Simulation summary

Task: estimate the r2SCAN+rVV10 result for the reaction O-H* + SiH3(NSi2H6) → O-SiH3* + disilazane on methylated amorphous SiO2 (a model of SiOCH), with 2.8 Si-CH3 and 1.4 OH per nm² (1.45 nm² cell) (remark: one patch of a glass that a learned potential made; the slab may have a lower form).
Answer: Bader charge of the reacting O atom at the transition state -1.58 e, Bader charge of the reacting H atom at the transition state 0.56 e, Bader charge of the reacting Si atom at the transition state 2.89 e and Bader charge of the reacting N atom at the transition state -2.23 e